Computed values

Experiment gives Se (hexagonal, P3121) at ambient pressure a band gap of 1.75 eV (approximate value, optical).
Task: estimate the r²SCAN+D3(BJ) result for Se [C2/m] (at 3 GPa).
Answer: calculated Eg 0.00 eV